Calculated properties

[r2SCAN] Ba2CrNbO6 (space group Fm-3m, #225) (remark: not the ground state): Hill-averaged shear modulus GH = 109.7 GPa, VRH Young's modulus = 271.7 GPa, stiffness matrix element C11 = 314.4 GPa, stiffness matrix element C12 = 102.7 GPa, stiffness matrix element C44 = 112.3 GPa, largest single-site spin moment (m_max) = 2.784 μB
[MS2] ScInSe2 (space group R-3m, #166), (11-20) surface, 9.6 Å film: VBM depth below vacuum = 4.12 eV
[r²SCAN+rVV10] Bi2CuO4 (space group P4/ncc, #130), substitutional antimony impurity at the bismuth site (Sb_Bi), 1 in 8 (remark: not the ground state): net magnetic moment of the simulation cell (spin only) = 4 μB, largest single-site spin moment (m_max) = 0.636 μB
[vdW-DF2] Co5Ni2 (space group C2/m), (001) surface, 5.4 Å film: E_vac − EF = 4.74 eV